First-principles data

According to r²SCAN, Fe2Pt9Ga in P4/mmm, no. 123 (remark: metallic, and in good metals electrons carry most of the heat) has a B/G of 2.83, a P-wave velocity V_P of 4.47 km s⁻¹, a v_t of 2.19 km s⁻¹, an average sound velocity of 2.46 km s⁻¹, a T_D of 299 K and a minimum lattice thermal conductivity κ_min of 0.82 W/m-K.
At the r2SCAN+rVV10 level, C8H13NO2 in P21, no. 4 shows an energy above the convex hull of 119 meV atom⁻¹, an E_coh per atom of 4.56 eV per atom and a density of 1.30 g/cm^3.
According to r2SCAN+rVV10, NiAu2(NH3)2(CN)4 in C2/c, no. 15 has a conduction-band effective mass of 0.49 mₑ.
According to r²SCAN, CuAg4Ga4 in I4/mmm has a N(E_F) of 0.28 per eV per atom.